bare RuAl(110) surface, C atom (in C4H10AlO; bonded to 3 H and C; one of 2 alike) of reacted AlMe2(OiPr) (split into C4H10AlO (on Al and Ru) and CH3 (on Ru)), coverage 1.00 per nm²
functional: PBEsol ΔSCF on r2SCAN+rVV10 geometries
remark: not checked against measurements; other products may be lower
core-level C 1s binding-energy shift (relative to C bonded to 3 H and C in gaseous AlMe2(OiPr), after adding the adsorbate-free surface's work function): -0.88 eV

SiO2 on the polar faces of 4H-SiC, C atom (bonded to 1 C at 1.66 Å and 3 Si at 1.92 to 1.93 Å; bonded to the added C; 5.8 Å into the 4H-SiC from the interface at the C face (000-1) of 4H-SiC) at C on Si's site (charge 0; 6.4 Å into the 4H-SiC from the interface at the C face (000-1) of 4H-SiC) in a stack
functional: HSE06 ΔSCF
remark: atoms' shifts narrowly missed their lab check; one small model of the interface
C 1s BE shift vs. the same atom without the defect: 0.69 eV

hydroxylated MgO(111), with 13.1 bridging OH per nm², C atom (bonded to 3 H and Al; one of 2 alike) of intact adsorbed AlMe2Cl, coverage 1.09 per nm²
functional: r2SCAN ΔSCF on r2SCAN+rVV10 geometries
remark: not checked against measurements
C 1s photoelectron binding-energy shift ΔEb, taking C bonded to 3 H and Al in gaseous AlCl(CH3)2 as zero: -3.37 eV
initial-state part of the C 1s shift (relative to C bonded to 3 H and Al in gaseous AlMe2Cl): -2.48 eV
final-state (screening) part of the C 1s shift (relative to C bonded to 3 H and Al in gaseous AlMe2Cl): -0.89 eV

bare Ru(0001), C atom (in C5H7O2; bonded to O and 2 C, and to Ru of the surface) of the adsorbed product of the step Cu(acac)2 → Cu(acac)* + acac*, coverage 0.99 per nm²
functional: PBEsol ΔSCF on r2SCAN+rVV10 geometries
remark: not checked against measurements; the product may have lower forms
shift in C 1s core ionisation energy (binding energy plus adsorbate-free surface work function) relative to carbon attached to 4 H in CH4 gas: 0.38 eV

amorphous Al2O3 with 7.2 F per nm², C atom (bonded to 3 H and C; one of 2 alike) of intact adsorbed acetylacetone (enol), coverage 0.90 per nm²
functional: r2SCAN ΔSCF on r2SCAN+rVV10 geometries
remark: not checked against measurements; one small patch, and a learned potential made the glass; the surface is metastable, as it has a lower form
C 1s binding energy shift relative to C bonded to 3 H and C in gas-phase Hacac (1.50 Å from its heavy neighbor): 0.71 eV
initial-state part of the C 1s shift (relative to C bonded to 3 H and C in gaseous Hacac, 1.50 Å from its heavy neighbour): 1.44 eV
final-state (screening) part of the C 1s shift (relative to C bonded to 3 H and C in gaseous Hacac, 1.50 Å from its heavy neighbour): -0.73 eV

bare Mo(110) surface, C atom (in C10H24MoN3; bonded to 3 H and N; one of 2 alike) of reacted Mo(NtBu)2(NMe2)2 (split into C10H24MoN3 (on Mo) and C2H6N (on Mo)), coverage 0.65 per nm²
functional: r2SCAN ΔSCF on r2SCAN+rVV10 geometries
remark: not checked against measurements; other products may be lower
core-level C 1s binding-energy shift (relative to C bonded to 3 H and N in gaseous Mo(NtBu)2(NMe2)2, after adding the adsorbate-free surface's work function): -0.64 eV
initial-state part of the C 1s shift (relative to C bonded to 3 H and N in gaseous Mo(NtBu)2(NMe2)2, after adding the adsorbate-free surface's work function): 1.44 eV
final-state (screening) part of the C 1s shift (relative to C bonded to 3 H and N in gaseous Mo(NtBu)2(NMe2)2, after adding the adsorbate-free surface's work function): -2.08 eV

bare NiAl(110) surface, C atom (bonded to H and 2 C; one of 3 alike) of intact adsorbed pyridine, coverage 1.08 per nm²
functional: RPBE ΔSCF on r2SCAN+rVV10 geometries
remark: not checked against measurements; a charge-transfer final state, so the main line may lie higher
core-level C 1s binding-energy shift (relative to C bonded to H and 2 C in gaseous pyridine, 1.39 and 1.39 Å from its heavy neighbours, after adding the adsorbate-free surface's work function): -0.99 eV

bare Cu(111) surface, C atom (bonded to 3 H and C) of intact adsorbed EtI, coverage 1.14 per nm²
functional: RPBE ΔSCF on r2SCAN+rVV10 geometries
remark: not checked against measurements
core-level C 1s binding-energy shift (relative to C bonded to 3 H and C in gaseous EtI, after adding the adsorbate-free surface's work function): -1.32 eV

bare Si(100) slab with p(2×2) dimer buckling, C atom (in CH3; bonded to 3 H, and to Si of the surface) of reacted ZnMe2 (split into CH3Zn (on Si) and CH3 (on Si)), coverage 0.85 per nm²
functional: PBEsol ΔSCF on r2SCAN+rVV10 geometries
remark: not checked against measurements; other products may be lower
core-level C 1s binding-energy shift (relative to C bonded to 3 H and Zn in gaseous ZnMe2): -0.54 eV

α-cristobalite SiO2(101) with 4.9 single silanols per nm², C atom (in C6H20HfLaN3O2; bonded to 3 H and N; one of 5 alike) of the adsorbed product of the step La-O-H* + Hf(NMe2)4 → La-O-Hf(NMe2)3* + HNMe2 (earlier: LaCp3 binds at O-H and loses Cp as CpH, then H2O replaces the grafted group's Cp with OH, releasing CpH (twice)), coverage 0.61 per nm²
functional: r2SCAN ΔSCF on r2SCAN+rVV10 geometries
remark: not checked against measurements; the product may have lower forms
C 1s ΔBE (ref.: C bound to 3 H and 1 N in gaseous Hf[N(CH3)2]4): 0.13 eV
initial-state C 1s CLS vs C bonded to 3 H and N in Hf(NMe2)4(g): 0.65 eV
electronic relaxation contribution to the carbon 1s core-electron binding energy shift relative to C bound to 3 H and N in gas-phase Hf[N(CH3)2]4: -0.52 eV

bare bixbyite In2O3(111), C atom (in C5H7O2; bonded to H and 2 C) of reacted acetylacetone (enol) (split into C5H7O2 (on In) and H (on O)), coverage 0.56 per nm²
functional: r2SCAN ΔSCF on r2SCAN+rVV10 geometries
remark: not checked against measurements; other products may be lower
C 1s CLS vs. gaseous acetylacetone (C site bonded to H and 2 C): -0.59 eV
initial-state part of the C 1s shift (relative to C bonded to H and 2 C in gaseous Hacac): 0.85 eV
final-state (screening) part of the C 1s shift (relative to C bonded to H and 2 C in gaseous Hacac): -1.44 eV

bare Rh(111), C atom (in C6H5CoO; bonded to O and Co, and to 3 Rh of the surface) of the adsorbed product of the step CoCp(CO)2 → Co(C5H5)(CO)* + CO*, coverage 1.01 per nm²
functional: RPBE ΔSCF on r2SCAN+rVV10 geometries
remark: not checked against measurements; the product may have lower forms
C 1s core-electron binding energy shift (ΔCEBE) relative to C bonded to O and Co in the free CpCo(CO)2 molecule, corrected by adding the adsorbate-free surface's work function: -2.27 eV

(0001) surface of β-Si3N4 with NH2 and NH coverages of 6.0 and 6.0 nm⁻², C atom (in C9H21O3Ti; bonded to 3 H and C; one of 6 alike) of the adsorbed product of the step N-H* + Ti(OiPr)4 → N-Ti(OiPr)3* + iPrOH, coverage 0.67 per nm²
functional: HSE06 ΔSCF on r2SCAN+rVV10 geometries
remark: not checked against measurements; the product may have lower forms
core-level C 1s binding-energy shift (relative to C bonded to 3 H and C in gaseous Ti(OiPr)4): -1.03 eV

clean m-ZrO2(-111), C atom (in C3H10NSi; bonded to 3 H and Si; one of 3 alike) of reacted SiMe3(NHSiMe3) (split into C3H9Si (on O) and C3H10NSi (on Zr)), coverage 0.75 per nm²
functional: HSE06 ΔSCF on r2SCAN+rVV10 geometries
remark: not checked against measurements; other products may be lower
core-level C 1s binding-energy shift (relative to C bonded to 3 H and Si in gaseous SiMe3(NHSiMe3)): -0.37 eV

clean C54-TiSi2(001) slab, C atom (bonded to 3 H and C) of intact adsorbed EtOH, coverage 0.64 per nm²
functional: r2SCAN ΔSCF on r2SCAN+rVV10 geometries
remark: not checked against measurements; the thin slab distorts; the surface is metastable, as it has a lower form; the hole is probably overscreened in this small cell
core-level C 1s binding-energy shift (relative to C bonded to 3 H and C in gaseous EtOH, after adding the adsorbate-free surface's work function): -0.80 eV
final-state (screening) part of the C 1s shift (relative to C bonded to 3 H and C in gaseous EtOH, after adding the adsorbate-free surface's work function): -1.87 eV

0.25 ML O(fcc)/Ir(111)-(2×2), C atom (bonded to 3 H and N; C-N 1.45 Å; one of 4 alike) of intact adsorbed HfCp(NMe2)3, coverage 0.98 per nm²
functional: r2SCAN ΔSCF on r2SCAN+rVV10 geometries
remark: not checked against measurements; the hole is probably overscreened in this small cell; a charge-transfer final state, so the main line may lie higher
C 1s core-level shift relative to C bonded to 3 H and N in gas-phase HfCp(NMe2)3, with the work function of the adsorbate-free surface added: 0.46 eV
final-state (screening) part of the C 1s shift (relative to C bonded to 3 H and N in gaseous HfCp(NMe2)3, after adding the adsorbate-free surface's work function): -1.19 eV